Within the study of adsorption in HSE06 (starting from r2SCAN's structures), the CrSi2-type niobium digermanide(11-21) surface is found to have an adsorption energy E_ads of H at the HSE06 level of -0.14 eV, an adsorption energy E_ads of S at the HSE06 level of -1.42 eV and a ΔΔE_ads(H − S) from HSE06 hybrid DFT of 1.28 eV.
HfCd7Sb16 (I222) was studied in r2SCAN+rVV10, where its volume equals 30.8 Å³ per atom.
Within r2SCAN+rVV10, Pb2As2Te5 (P-3m1) is found to have a formation enthalpy of -0.17 eV/atom.
The (1 0 0) facet of Ta-Be compound TaBe (Cmcm, no. 63) was studied in r2SCAN, where its vacuum work function equals 4.10 eV.